Calculated properties

Within N12, Eu2FeH6 (space group Fm-3m) (+0.5% biaxial strain in the (001) plane) is found to have a magnetic moment of 1.6 Bohr magnetons per atom.
Within rev-vdW-DF2+U, beta-Co₂P₂O₇ is found to have a magnetic moment of 0.5 Bohr magnetons per atom.
Ag₂PtCo₃Sc₂ (space group Fmmm, no. 69) was studied in DFT-LDA, where its magnetic moment equals 0.3 Bohr magnetons per atom.
TaV2C3 (space group P-6m2) was studied in hybrid DFT (HSE06), where its magnetic moment equals 0.4 Bohr magnetons per atom.
Within HISS, SnCoCa (space group P4/nmm, no. 129) is found to have a magnetic moment of 0.6 Bohr magnetons per atom.
Mn₂LaSbAs (space group Cmcm, no. 63) was studied in DFT (PBEsol), where its magnetic moment equals 0.8 Bohr magnetons per atom.
MoMn₃ (space group Immm, no. 71) (-1.6% biaxial strain in the (001) plane) was studied in TM, where its magnetic moment equals 0.9 Bohr magnetons per atom.
Within DFT-LDA, WFe2Ni (space group I4/mmm) is found to have a magnetic moment of 0.7 Bohr magnetons per atom.
Within DFT (r2SCAN), MnIr2 (space group Cmmm) (+3.6% uniaxial strain along [010], other dimensions held) is found to have a magnetic moment of 1.0 Bohr magnetons per atom.
AlTi₃In₃As₇ (space group R3m, no. 160) was studied in DFT (PBEsol) (remark: doubtful), where its magnetic moment equals 0.1 Bohr magnetons per atom.
Within DFT (r2SCAN), AgTi (space group Pmma, no. 51) is found to have a magnetic moment of 0.7 Bohr magnetons per atom.
Within DFT (r2SCAN), ZnNiBaCl₆ (space group P312, no. 149) is found to have a magnetic moment of 0.2 Bohr magnetons per atom.
Within DFT (r2SCAN), Ag₇Co (space group Fmmm, no. 69) is found to have a magnetic moment of 0.0 Bohr magnetons per atom.
Within OFR2, CrHf₅ (space group P4/mmm, no. 123) is found to have a magnetic moment of 0.4 Bohr magnetons per atom.
RhKF₆ (space group R3̄, no. 148) (at 20 GPa) was studied in DFT (r2SCAN), where its magnetic moment equals 0.2 Bohr magnetons per atom.
Within r²SCAN+rVV10, MoFeCoPb (space group F-43m) (on the lattice of CrFeCoPb) is found to have a magnetic moment of 0.8 Bohr magnetons per atom.